Calculated properties

Task: estimate the GGA-PBEsol result for RbCdCl3 [P63/mmc] (remark: without LO-TO splitting).
Answer: highest optical phonon frequency at Γ 257 cm⁻¹

Q: What does LAK give for hexagonal Mo2CP [P63/mmc]?
A: The enthalpy of formation is -0.1 eV per atom.

Task: estimate the r2SCAN+D3(BJ)-ATM result for rhombohedral TaNb2WO6 [R3].
Answer: calculated band gap 0.0 eV

Q: What does r²SCAN give for tetragonal AuPt2Zn [I-4m2]?
A: The V/N is 15 A^3/atom.